Simulation summary

SrZn2N2 (P-3m1), temperature: 300, grain: 1; r2SCAN meta-GGA; lattice thermal conductivity along the most conductive direction at 300 K (BTE, r2SCAN) 8.92 W m⁻¹ K⁻¹; mean κ_lat at 300 K with no phonon–isotope scattering (r2SCAN phonon BTE) 8.80 W m⁻¹ K⁻¹; four-phonon contribution to the total scattering rate of heat-carrying phonons at 300 K (BTE, r2SCAN) 7.4 %; phonon mean free path at 50% cumulative lattice thermal conductivity at 300 K (BTE, r2SCAN) 30.8 nm; r2SCAN-BTE κl ∥ a at 300 K 8.43 W m⁻¹ K⁻¹; κph(300 K) parallel to b from the Peierls–Boltzmann equation at the r²SCAN level 8.43 W m⁻¹ K⁻¹
P2 Rb2 Sn1 (Ibam); r2SCAN's bands fitted to HSE06's (with spin-orbit coupling); HSE06+SOC band gap of the bands used 2.08 eV